Calculated properties

Task: estimate the rVV10 result for trigonal TiVTaS6 (P3m1) (remark: without LO-TO splitting).
Answer: highest Γ-point phonon frequency 383 cm^-1

Q: What does SG4 give for orthorhombic W4AlGa (Cmmm)?
A: The volume per atom is 15 Å3/atom.

Task: estimate the DFT (PBEsol) result for tetragonal LaGe2TaO8 (I-4m2).
Answer: lowest zone-centre optic mode frequency (negative when imaginary) 55.45 cm^-1, ε∞ (isotropic average) 4.614, direction-averaged lattice contribution to the thermal conductivity at room temperature 3.390 W/m·K, lattice contribution to the thermal conductivity normal to the c axis at room temperature 3.290 W/m·K, mean κ_lat of the monoisotopic crystal at room temperature 3.397 W/m·K and direction-averaged n(0) 2.148

Task: estimate the MACE-MPA-0 (machine-learned potential) result for Ge11C (P3m1).
Answer: C44 33.82 GPa, Voigt-Reuss-Hill Poisson ratio ν_VRH 0.259, Vickers hardness HV from an empirical formula 5.953 GPa, longitudinal wave speed cL in a polycrystal 4.852 km/s, polycrystalline transverse sound velocity 2.768 km/s and Debye temperature (elastic) 327.8 K

Q: What does optB88-vdW give for trigonal Ca3N2 (P-3m1)?
A: The volume per atom is 17 Å3/atom.

Q: What does r2SCAN meta-GGA give for rhombohedral Pt4Cd (R-3m)?
A: The computed band gap Eg is 0.0 eV.

Task: estimate the HSE06 hybrid DFT result for NbRuIrCo (Pmmm).
Answer: E_form -0.2 eV/atom

Q: What does r2SCAN meta-GGA give for tetragonal B5N4Sb (I-4)?
A: The directional harmonic mean hole mass ⟨1/mh*⟩⁻¹ is 0.832 m_e.

Q: What does RPA@r2SCAN give for rhombohedral LiMn2IO6 (R3)?
A: The E_form is -1.4 eV/atom.

Q: What does HISS give for tetragonal Fe2CoGe (P4/mmm) (remark: without LO-TO splitting)?
A: The highest Γ-point phonon frequency is 274 cm^-1.

Task: estimate the HSE06 hybrid DFT result for orthorhombic VWIrPt (Pmmm).
Answer: volume per atom 14 Å3/atom

Q: What does r2SCAN+rVV10 give for tetragonal La3AuGa2 (P4/mmm) (-1.5% biaxial strain in the (001) plane)?
A: The density of states within about 0.2 eV of the Fermi energy is 0.804 states/eV per atom, the strain energy is 1.298 meV per atom and the average in-plane stress (tensile positive) is -0.682 GPa.